DFT results

| formula | symmetry | functional | density [g/cm³] | energy above competing phases [meV/atom] | cohesive energy [eV/atom] | states at Fermi level [per eV per atom] |
|---|---|---|---|---|---|---|
| Mn6Sn2B | Fm-3m | r2SCAN | 7.06 | 64 | 3.64 | 0.56 |